one N atom replacing one O atom in a-InGaZnO4 at a reduced density of 4.75 g/cm³, O site originally coordinated by three Zn at 1.95, 2.00 and 2.05 Å and one In at 2.06 Å; DD-PBE0 (remark: a learned potential made the glass; not checked against measurements, and a related check on crystals missed; one site in one model); reaction energy for filling the oxygen vacancy with ½N2 (charge state 0 → -1, Fermi level at the CBM, negative if favorable) 0.07 eV; reaction energy for filling the oxygen vacancy with ½N2 (charge state +2 → -1, Fermi level at the CBM, negative if favorable) -1.51 eV